DFT results

With r2SCAN, we obtain for As substituting for Si at the (211) twin boundary in C11b MoSi2 (one solute atom per 0.85 nm²) (remark: not checked against measurements) a Rice-Wang change in the work of separation per solute atom (negative if embrittling) (solute left where the cleavage finds it) of -0.37 eV, a change in the work of separation per area (solute left where the cleavage finds it) of -0.07 J/m² and a free-surface segregation energy from a substitutional site in bulk MoSi2 (negative if bound) (solute left where the cleavage finds it) of -0.86 eV.

Calculations on one H2O molecule in SiOCN glass (H atomic fraction 11%, model stoichiometry Si40O40N18C10H14) (at the transition state in the bottleneck of one simulation cell, centered 3.09 Å from the nearest atom of the unperturbed glass, shortest contact H···O 2.18 Å) with r²SCAN+rVV10 (remark: the glass is a bond-switching model; for the intact gas, which may also react with the glass; the top is approximate, as no saddle converged) yield a Bader charge of the molecule of -0.02 e, a longest bond length in the molecule of 0.970 Å, a largest displacement of an atom of the glass of 0.06 Å and a strain energy of the glass of 0.02 eV.

Calculations on an In atom (bonded to 6 O; 3.83 Å from the defect) at interstitial H (charge -1; as H on metal; nearest metals In at 1.9 Å, In at 1.9 Å, Ga at 2.8 Å, Ga at 2.9 Å and In at 3.2 Å) in a-InGaZnO (In:Ga:Zn = 4:2:3) with r2SCAN (remark: such values missed their lab check, which had only other elements; a learned potential made the glass; usually not the lowest form at this charge) yield a quadrupole coupling C_Q of ¹¹⁵In of -101 MHz and a field-gradient asymmetry η of 0.14.

With transition-state theory on r²SCAN+rVV10, we obtain for acetylacetone (enol) adsorbed on W (110), bare (cell footprint 1.13 nm², gas pressure set to 10 Pa) a log10 of the equilibrium fractional coverage by the intact molecule, ignoring reactions (250 °C) of 0.0.

With HSE06, we obtain for oxygen interstitial (O_i) in amorphous InGaZnO4 (at a site where it rests at charge 0 as a peroxide ion, with O bonded to Ga at 1.91 Å, Ga at 2.08 Å, and O bonded to Zn at 2.00 Å, In at 2.17 Å, Fermi level at the conduction band minimum, against ½O2) (remark: a learned potential made the glass; not checked against measurements, and a related check on crystals missed; a single hole may be bound too weakly; one site in one model; a lower form of another sort isn't counted) a formation energy (charge -1) of 0.61 eV.

Calculations on a C atom (bonded to 2 C and N; one of 2 alike) of intact adsorbed benzotriazole on clean (001)-oriented C54 TiSi2 surface (adsorbed at a surface density of 0.64 × 10¹⁴ per cm²) with PBEsol ΔSCF on r²SCAN+rVV10 geometries (remark: its lab check passed, but had no case like this; the thin slab distorts; the surface is metastable, as it has a lower form) yield a core-level C 1s binding energy (from the Fermi level, calibrated to one measured line) of 285.76 eV.

Calculations on a surface Ga atom (bonded to 2 As, and to 2 O of the adsorbate; 0.6 Å below the adsorbate-free surface's top heavy atom) beside reacted O3 (split into O2 (on As and Ga) and O (on Ga)) on bare GaAs(110) (coverage 0.74 per nm²) with HSE06 ΔSCF on r²SCAN+rVV10 geometries (remark: its lab check passed, but had no case like this; its calibration, in a metal, may not carry over; other products may be lower) yield a core-level Ga 2p3/2 binding energy (from the vacuum level of the adsorbate-free surface, calibrated to one measured line) of 1122.43 eV.

Calculations on the reaction HfCl4 → HfCl4* (between the inhibitors) at a full inhibitor layer of trimethoxy(propyl)silane (bound by Si(nPr)(OMe)3 → SiC5H13O2* + CH2O* + ½ H2; 2.0 per nm²) on bare Mo(110) (1.54 nm² cell) with r²SCAN+rVV10 (remark: not checked against measurements; the inhibitors move aside, over an unknown barrier; the top may be a constrained point on the way into the layer) yield a transition-state energy (relative to the separated reactants) of -0.05 eV and an activation barrier (from the adsorbed state) of 0.44 eV.